Computed values

Ta at the coincidence interface of Ir(111) with Al-terminated α-Al2O3(0001), one solute atom per 0.77 nm², matched at 3:1 surface cells, rotated by 30°, Al2O3 strained by -1.1% and -1.1% / DFT-r2SCAN (remark: not checked against measurements; an idealized interface, with no sites tried inside the Al2O3; the cell's two interfaces act on each other across the thin layer) / ΔE_seg for the most stable segregation site, bulk Ir substitutional reference (negative = attractive): -0.52 eV